First-principles data

## [TeO2F3(OH)]2− in water, octahedral, singlet
B3LYP-D4/C-PCM with 12 explicit outer waters results
average Te–F bond length: 1.986 Å
mean Te–oxo bond distance: 1.868 Å
d_avg(Te–OH): 1.976 Å
number of solute–H···OH₂ hydrogen bonds to the outer waters: 1
count of accepted hydrogen bonds from outer-sphere water: 7

## [TeOF5(OH)]2− in water, pentagonal bipyramidal, singlet
B3LYP-D4/C-PCM with 12 explicit outer waters results
average Te–F bond length: 2.048 Å
mean Te–oxo bond distance: 1.840 Å
d_avg(Te–OH): 1.912 Å
number of solute–H···OH₂ hydrogen bonds to the outer waters: 1
count of accepted hydrogen bonds from outer-sphere water: 8

## [TeO2F4]2− in water, octahedral, singlet
B3LYP-D4/C-PCM with 12 explicit outer waters results
average Te–F bond length: 1.978 Å
mean Te–oxo bond distance: 1.853 Å
number of solute–H···OH₂ hydrogen bonds to the outer waters: 0.00
count of accepted hydrogen bonds from outer-sphere water: 6